DFT results

| crystal | theory | remark | migration barrier of the Sb interstitial or interstitialcy (along [001]) [eV] |
|---|---|---|---|
| Sb diffusion along the Σ5(310)[001] STGB in fcc Rh | DFT (PBEsol) | the same calculation in r2SCAN missed its lab check; may depend on the cell's width | 0.55 |